Sr2CoO3Cl in P21/m, #11 by r2SCAN+U -> calculated min. direct gap 1.61 eV
PtSi3As2 in P1, #1 by r²SCAN (remark: signs depend on the cell's orientation) -> piezoelectric constant d21 1.1 pC/N, piezoelectric constant d22 -2.5 pC/N, piezoelectric constant d23 0.7 pC/N, piezoelectric constant d24 0.7 pC/N, piezoelectric constant d25 -0.4 pC/N, piezoelectric constant d26 1.0 pC/N
nickel(II) thiocyanate in C2/m, #12 by r2SCAN+rVV10 -> Ni a-axis RMS displacement at 298 K 0.087 Å, √⟨u_b²⟩ of Ni at 298 K 0.110 Å, rms thermal displacement of Ni atoms parallel to c at 298 K 0.116 Å, C a-axis RMS displacement at 298 K 0.091 Å, √⟨u_b²⟩ of C at 298 K 0.115 Å, rms thermal displacement of C atoms parallel to c at 298 K 0.115 Å
calcium iron gallium oxide (Ca2FeGaO5) in Pnma, #62 by r2SCAN+U -> calculated energy band gap 2.28 eV